First-principles data

OH-terminated amorphous SiO2 (4.1 OH/nm²), reaction O-H* + (O)2BCl* → (O)3B* + HCl (later ligand exchange; following O-H* + BCl3 → O-BCl2* + HCl and then O-H* + O-BCl2* → (O)2BCl* + HCl; the grafted B is bonded to two O of the surface), in-plane supercell area 1.45 nm² | r²SCAN+rVV10 (remark: not checked against measurements; may be largely strain; one patch of a glass that a learned potential made) | energy of reaction to the separated products: 1.53 eV | energy change of reaction up to the adsorbed products: 1.25 eV | E_des of the gaseous product: 0.28 eV
Ir(211) with adsorbed N2H4 | detailed balance with unit sticking on RPBE//rev-vdW-DF2 (remark: the same calculation in rev-vdW-DF2 missed its lab check on binding energies) | desorption rate constant at 200 °C, log10(k/s⁻¹): 4.9 | desorption rate constant at 300 °C, log10(k/s⁻¹): 7.0 | desorption rate constant at 400 °C, log10(k/s⁻¹): 8.4
reaction CHOH(a) → HCO(a) + H(a) on PtSi(011), Si termination, b < a < c axis convention | optB88-vdW//rev-vdW-DF2 (remark: the same calculation in rev-vdW-DF2 missed its lab check) | barrier height from the adsorbed reactant to the transition state: 0.41 eV
W substituting for Ga near the a-HfO2/a-InGaZnO4 interface, z = 2.8 Å into amorphous InGaZnO4, with z = 0 at interface 1 | HSE (remark: one site in one model; a metastable level; the glass itself may hold the carrier; this method missed its lab check) | defect level (+2/+1) above EV of a-InGaZnO4: 2.53 eV
H interstitial in amorphous In-Ga-Zn-O (In:Ga:Zn = 2:1:1) | r²SCAN (remark: a learned potential made the glass; not checked against measurements; in r2SCAN it would probably ionise first at some sites) | std. dev. of the lowest single-hop energy barrier over sites, H migration among metal sites, charge state -1: 0.27 eV
gas-phase dissociative electron attachment e⁻ + AsH2(OiPr) → AsH(OiPr) + H⁻ | r²SCAN-D4//ωB97X-D3(BJ) (remark: not checked against measurements) | thermochemical onset at 0 K: 2.15 eV
BH2* → BH* + H* on Ru(10-15) | rev-vdW-DF2 (remark: not checked against measurements) | reaction energy for separately adsorbed reactants and products: -0.20 eV
corundum-type Ga2O3, magnesium at the gallium position, charge state -1, free-carrier scattering neglected, directionally averaged | r²SCAN + T-matrix and Boltzmann transport (remark: this method missed its lab check on dopants that give free carriers; the defect's scattering is probably a little low) | lattice thermal conductivity at 300 K for a defect concentration of 1 × 10¹⁷ cm⁻³: 16.3 W/m-K | 300 K lattice thermal conductivity at a defect density of 1E18 cm-3: 16.3 W/m-K | phonon contribution to the thermal conductivity at 300 K with 1 × 10¹⁹ defects per cm³: 16.3 W/m-K | κ_latt(300 K) at a defect concentration of 1×10²⁰ cm⁻³: 15.8 W/m-K | κL at 300 K with 1 × 10²¹ defects/cm³: 13.2 W/m-K
orthorhombic (Pca2_1) Hf0.5Zr0.5O2(111) ferroelectric capacitor with Ru(0001) electrodes at zero bias, 6 cation planes thick, ordered alloy, hcp Ru strained to fit the film, abrupt single-domain model, polarization counted from cubic fluorite, with 1 O removed for each outermost cation at its top interface | RPBE on r²SCAN+rVV10 geometries (remark: not checked against measurements) | ΔΦBn (mean of top and bottom interfaces, up minus down polarization): -0.17 eV | Eup − E_down per unit area: 0.18 J m-2
O/TiN(111) (1 ML in bulk-continuation N sites, 1/3 of the O present as OH), Cl atom (bonded to Ti of the surface; accepting an H bond from O; one of 2 alike) of reacted Cl2 (split into 2 × Cl (on Ti)), surface concentration Γ = 1.08 nm⁻² | RPBE ΔSCF on r²SCAN+rVV10 geometries (remark: its lab check passed, but had no case like this; an idealized termination; other products may be lower) | chlorine 2p3/2 electron binding energy below the Fermi level after calibration against a single experimental peak: 198.52 eV
gas-phase dissociation NI⁻ (in loosely held pieces) → N + I⁻ | ωB97M-V//ωB97X-D3(BJ) (remark: not checked against measurements) | E_diss at 0 K: 0.12 eV
Si36N22C28H54 model of a-SiCN:H at 39 at% H, reaction Si-C + HF → Si-F + H-C of one molecule with one Si-C bond, attack on Si bonded to 3 N and 1 C, cleaving one typical 1.89 Å bond to C that carries 2 H and 2 Si, at 107°, 110° and 115° to that bond | rev-vdW-DF2 on r²SCAN+rVV10 geometries (remark: the same calculation in r2SCAN+rVV10 missed its lab check on reaction energies; the glass is a bond-switching model) | overall reaction energy from the free gas molecule and guest-free glass to the product (negative if downhill): -0.35 eV
β-Si3N4(0001) terminated with 6.0 NH2 and 6.0 NH groups per nm², reaction N-Hf(NMe2)3* + NH3 → N-Hf(NH2)(NMe2)2* + HNMe2 (co-reactant's ligand exchange; following N-H* + Hf(NMe2)4 → N-Hf(NMe2)3* + HNMe2; the grafted Hf is bonded to one NH and one NH2 of the surface), in-plane supercell area 1.50 nm² | RPBE//r²SCAN+rVV10 (remark: not checked against measurements) | adsorption energy of the reactant before it reacts (negative values mean binding): -0.30 eV | ΔE_rxn from the separated reactants to the separated products: -0.51 eV | reaction energy from separated reactants to separated products, best site found: -0.38 eV | E(adsorbed products) − E(separated reactants), before desorption: 0.14 eV | E_des of the gaseous product: -0.65 eV
reaction TaCp(CO)3* → Ta(CO)3* + (Cp)* on Al-terminated Al3Ta(110) | rev-vdW-DF2 (remark: this method puts whole depositions too far uphill) | reaction energy for separately adsorbed reactants and products: 0.18 eV
SrAuIn (Pnma), r2SCAN-optimized geometry with lattice parameters b < a < c | r²SCAN+SOC | resistivity–mean free path product for transport along a, constant-λ approximation: 42.1 ×10⁻¹⁶ Ω m² | resistivity–mean free path product for transport along b, constant-λ approximation: 23.4 ×10⁻¹⁶ Ω m² | ρ₀λ product along c (constant mean free path approximation): 26.7 ×10⁻¹⁶ Ω m² | resistivity-mean free path product ρλ in the constant-λ approximation (from the orientationally averaged conductivity): 28.8 ×10⁻¹⁶ Ω m²
MoF5/CH3CH2OH thermal ALD process for Mo on Mo(110), doses: 10 Pa for 2 s then 100 Pa for 10 s, with 5 s purges | a mean-field microkinetic model on rev-vdW-DF2 (worse than guessing on published processes) (remark: this model missed its lab check; no growth of Mo; that may be false, as this functional puts deposition too far uphill; not yet steady; the outcome rests on a by-product's vapour pressure, which is very unsure) | net Mo GPC at 100 °C: 0.00 atoms/nm²
gaseous chlorodiethylaluminium (AlEt2Cl), C atom (bonded to 2 H, C and Al; one of 2 alike), isolated molecule | r²SCAN ΔSCF on r²SCAN+rVV10 geometries (remark: its lab check passed, but lacked some of these elements) | binding energy Eb of the carbon 1s level with respect to the vacuum level on a scale anchored to one measured peak: 289.79 eV | C 1s core-level shift with respect to C bound to 4 H atoms in gaseous CH4: -1.05 eV | C 1s CLS in the initial-state approximation, relative to C bonded to 4 H in an isolated CH4 molecule: 0.13 eV | final-state contribution to the C 1s core-level shift relative to C bonded to 4 H in gas-phase CH4: -1.18 eV
bond-breaking step that turns adsorbed CH3NCHC into adsorbed CH2NCHC plus hydrogen adatom on Co/Si-terminated CoSi(100) | r²SCAN+rVV10//rev-vdW-DF2 (remark: not checked against measurements; the slab's lower magnetic state isn't used) | reaction energy for separately adsorbed reactants and products: 0.88 eV
gaseous NOI, name: iodooxonitrogen | binary-encounter-Bethe (BEB) theory on Hartree-Fock orbitals with an ωB97M-V threshold (remark: not checked against measurements) | total electron-impact ionization cross section Q_ion(10 eV): 0.0869 Å² | total electron-impact ionization cross section Q_ion(12 eV): 1.01 Å² | total electron-impact ionization cross section Q_ion(15 eV): 2.39 Å² | total electron-impact ionization cross section Q_ion(20 eV): 4.03 Å² | total electron-impact ionization cross section Q_ion(30 eV): 6.22 Å² | total electron-impact ionization cross section Q_ion(50 eV): 7.82 Å²
4H-SiC, phosphorus at the silicon position, 4H phase, silicon k position, q = +1, 1×10²⁶ defects/m³, orientation-averaged, no scattering by free electrons or holes | PBEsol (partly with r²SCAN force constants) + T-matrix and Boltzmann transport (remark: the same calculation in r2SCAN missed its lab check on dopants that give free carriers; the defect's scattering is probably a little low) | lattice thermal conductivity (LTC) at T = 200 K: 857 W/m-K | lattice thermal conductivity (LTC) at T = 400 K: 261 W/m-K | lattice thermal conductivity (LTC) at T = 600 K: 152 W/m-K
monoclinic (P21/c) Hf0.5Zr0.5O2 with Ga on 3.12% of the cation sites and Ta on 3.12% of the cation sites, stress-free, one quasi-random Hf15Zr15GaTaO64 cell | LDA | one third of the trace of the static dielectric tensor at fixed strain: 18.8 | lowest principal static dielectric constant at constant strain: 15.4 | intermediate principal static dielectric constant (strain-clamped): 19.6 | highest principal static relative permittivity at constant strain: 21.5
gas-phase dissociative ionization e⁻ + MoCpBr → MoCp + Br⁺ + 2 e⁻ | ωB97M-V//ωB97X-D3(BJ) (remark: not checked against measurements) | thermochemical onset at 0 K: 16.32 eV
free-standing (110) slab of monoclinic (P21/c) ZrO2 with 7 cation layers, nothing adsorbed on either face | r²SCAN+rVV10 (remark: the same calculation in HSE06 missed its lab check; the k-mesh can miss a band edge) | bulk-based ionization potential (IP) of the surface with higher E_vac: 6.18 eV | ionisation energy from the bulk band edge (face with the lower vacuum level): 6.11 eV
adlayer of O* on ScSi(010) (Sc/Si termination, c < a < b), slab cell with a surface area of 1.16 nm² | RPBE//rev-vdW-DF2 (remark: not checked against measurements; the surface itself rearranges; lies above a mixture of thinner and denser layers in rev-vdW-DF2; the program warned about an electronic state) | average formation energy per adsorbed species at 2.6 per square nanometre, relative to O2 in the gas phase: -3.69 eV | average formation energy per adsorbed species at 9.5 per square nanometre, relative to O2 in the gas phase: -3.72 eV | average formation energy per adsorbed species at 12.0 per square nanometre, relative to O2 in the gas phase: -3.77 eV